First-principles data

wurtzite AlN (space group P63mc), Hf on Al's site next to a vacancy of N, net spin 2 μB at charge 0 and 1 μB at charge -1 by HSE06 + one-dimensional multiphonon theory (remark: the carrier changes its orbital on the way; from an extrapolated curve; such values missed their lab check badly, and real capture can be far faster) -> σ_n (direct multiphonon, 300 K, q = 0) 1.3e-18 cm², σ_n (direct multiphonon, 150 K, q = 0) 1.4e-18 cm², σ_n (direct multiphonon, 450 K, q = 0) 1.7e-18 cm², nonradiative electron capture coefficient at 300 K, direct multiphonon emission, for a center initially in charge state 0 2.9e-11 cm³/s, E_a of the electron capture cross section around 300 K, defect initially in charge state 0 0.01 eV
B1 N1 (space group F-43m, no. 216), C_{B} center, spin-polarized, total moment 1 μB at charge state 0 and 0 μB at charge state -1 by HISS + one-dimensional multiphonon theory with HSE06 coupling (remark: one charge is never the lowest (negative U); from an extrapolated curve; other routes probably dominate; such values missed their lab check badly, and real capture can be far faster) -> hole capture cross-section σ_p at 300 K via direct multiphonon emission, defect charge q = -1 before capture 1.9e-17 cm²
monoclinic HfO2 (space group P21/c), S on O's site next to a vacancy of O, on the O site with 3 Hf neighbours at a mean 2.08 Å and the O site with 3 Hf neighbours at a mean 2.08 Å, net spin 1 μB at charge -1 and 0 μB at charge -2 by HSE06 + one-dimensional multiphonon theory (remark: it has rearranged away from the named sites; one charge is never the lowest (negative U); such values missed their lab check badly, and real capture can be far faster) -> σ_n (direct multiphonon, 300 K, q = -1) 3e-18 cm², σ_n (direct multiphonon, 150 K, q = -1) 6.6e-19 cm², σ_n (direct multiphonon, 450 K, q = -1) 6.1e-18 cm², nonradiative electron capture coefficient at 300 K, direct multiphonon emission, for a center initially in charge state -1 2.8e-11 cm³/s, E_a of the electron capture cross section around 300 K, defect initially in charge state -1 0.05 eV
cubic Y2O3, Zr_{Y} center, Y site, CN = 6 (O), d_avg = 2.28 Å, M = 1 μB (q = 0), 0 μB (q = -1), metastable at q = 0 by HSE06 + one-dimensional multiphonon theory (remark: such values missed their lab check badly, and real capture can be far faster) -> σ_n (direct multiphonon, 300 K, q = 0) 1.6e-15 cm², σ_n (direct multiphonon, 150 K, q = 0) 4.3e-16 cm², σ_n (direct multiphonon, 450 K, q = 0) 3e-15 cm², nonradiative electron capture coefficient at 300 K, direct multiphonon emission, for a center initially in charge state 0 2.5e-08 cm³/s, E_a of the electron capture cross section around 300 K, defect initially in charge state 0 0.05 eV
theta-Al2O3, V_{O} center, O site, CN = 3 (Al), d_avg = 1.79 Å, M = 0 μB (q = 0), 1 μB (q = -1) by HISS + one-dimensional multiphonon theory with HSE06 coupling (remark: such values missed their lab check badly, and real capture can be far faster) -> σ_n (direct multiphonon, 300 K, q = 0) 4.9e-16 cm²
4H-SiC, V_{Si}–C_{Si} pair, Si h site and Si k site, spin polarization 2 μB at q=0, 3 μB at q=-1, metastable atomic arrangement at q=0 by HISS + one-dimensional multiphonon theory with HSE06 coupling (remark: may be a broken-symmetry spin state; the spin is unsure; other routes probably dominate; such values missed their lab check badly, and real capture can be far faster) -> hole capture cross-section σ_p at 300 K via direct multiphonon emission, defect charge q = -1 before capture 6.3e-23 cm²
ZB GaAs, Ta_{i} center, spin-polarized, total moment 2 μB at charge state +1 and 1 μB at charge state 0 by DD-r²SCAN + one-dimensional multiphonon theory with HSE06 coupling (remark: the carrier changes its orbital on the way; other routes probably dominate; depends on where the coupling is taken; such values missed their lab check badly, and real capture can be far faster) -> σ_n (direct multiphonon, 300 K, q = +1) 9.7e-18 cm²
β-Si3N4, P_{Si}–P_{Si} pair, M_tot = 1 μ_B at q = +1, M_tot = 0 μ_B at q = 0, metastable state at q = 0 by HSE06 + one-dimensional multiphonon theory (remark: one charge is never the lowest (negative U); depends on where the coupling is taken; such values missed their lab check badly, and real capture can be far faster) -> hole capture cross-section σ_p at 300 K via direct multiphonon emission, defect charge q = 0 before capture 2.1e-19 cm², hole capture cross-section σ_p at 150 K via direct multiphonon emission, defect charge q = 0 before capture 8.6e-20 cm², hole capture cross-section σ_p at 450 K via direct multiphonon emission, defect charge q = 0 before capture 6.4e-19 cm², hole capture coefficient C_p at 300 K by direct multiphonon capture, initial charge state 0 2.4e-12 cm³/s, activation energy of the hole capture cross section near 300 K for charge state 0 0.06 eV
β-Ga2O3 (space group C2/m, no. 12), V_{Ga}–S_{O} pair, on an Ga site with 4 O neighbours (mean 1.84 Å) and an O site with 4 Ga neighbours (mean 2.01 Å), total moment 1 μB at q = +2 and 0 μB at q = +1, metastable geometry at q = +2 and +1 by r²SCAN + one-dimensional multiphonon theory with HSE06 coupling (remark: it has rearranged away from the named sites; one charge is never the lowest (negative U); the same atoms are lower as another defect; the host also self-traps holes; the repulsion is overstated; such values missed their lab check badly, and real capture can be far faster) -> hole capture cross-section σ_p at 300 K via direct multiphonon emission, defect charge q = +1 before capture 5.2e-21 cm²
rutile (TiO2), Hg_{Ti} center, spin-polarized, total moment 1 μB at charge state -1 and 0 μB at charge state -2 by HSE06 + one-dimensional multiphonon theory (remark: one charge is never the lowest (negative U); depends on the cell's size; such values missed their lab check badly, and real capture can be far faster) -> σ_n (direct multiphonon, 300 K, q = -1) 1.6e-23 cm², σ_n (direct multiphonon, 150 K, q = -1) 1.7e-24 cm², σ_n (direct multiphonon, 450 K, q = -1) 1.6e-22 cm², nonradiative electron capture coefficient at 300 K, direct multiphonon emission, for a center initially in charge state -1 2e-16 cm³/s, E_a of the electron capture cross section around 300 K, defect initially in charge state -1 0.13 eV
A-type La2O3, V_{La} center, M_tot = 1 μ_B at q = 0, M_tot = 0 μ_B at q = -1, metastable state at q = 0 by HSE06 + one-dimensional multiphonon theory (remark: the same atoms are lower as another defect; the host also self-traps holes; from an extrapolated curve; other routes probably dominate; such values missed their lab check badly, and real capture can be far faster) -> hole capture cross-section σ_p at 300 K via direct multiphonon emission, defect charge q = -1 before capture 6.3e-15 cm², hole capture cross-section σ_p at 450 K via direct multiphonon emission, defect charge q = -1 before capture 5e-15 cm², hole capture coefficient C_p at 300 K by direct multiphonon capture, initial charge state -1 4.9e-08 cm³/s, activation energy of the hole capture cross section near 300 K for charge state -1 -0.01 eV
tetragonal SrTiO3, Os_{Ti} center, spin-polarized, total moment 1 μB at charge state +3 and 2 μB at charge state +2 by DD-r²SCAN + one-dimensional multiphonon theory with HSE06 coupling (remark: the carrier changes its orbital on the way; depends on the cell's size; may include a distortion of the host itself; from an extrapolated curve; other routes probably dominate; such values missed their lab check badly, and real capture can be far faster) -> σ_n (direct multiphonon, 300 K, q = +3) 2.2e-22 cm²